When a Zn atom (bonded to 5 O; 2.92 Å from the defect) at an O vacancy holding one H (charge -1; as H on metal; the missing O was bonded to 2 In, 1 Ga and 1 Zn; nearest metals In at 1.3 Å, In at 2.1 Å, Ga at 2.3 Å, Zn at 2.7 Å and Ga at 3.4 Å) in non-crystalline InGaZnO4 formed by cooling at 3 kelvin per picosecond is calculated with r2SCAN (remark: not checked against measurements; a learned potential made the glass; metals trap two of the electrons, and in HSE06 such forms are almost never as stable as charge +1; without the cell's charged background, about 0.2 eV higher per unit of positive charge; with the core hole its sign may differ), the initial-state chemical shift of the Zn 1s binding energy from its mean in the defect-free film is 0.07 eV and the initial-state Zn 1s core-level binding energy shift relative to the same atom in the defect-free structure is 0.17 eV. We ran HSE06 on the (B_Ga–V_Ga) defect complex in hexagonal gallium nitride (charge -2, spin 1/2, about C1 symmetry, nucleus: N with 1 B at 1.66 Å and 3 Ga at 1.99 to 2.00 Å, 2.5 Å from the atom with the most spin) and found that its PAW-sphere p spin population of the atom is 0.047 electrons.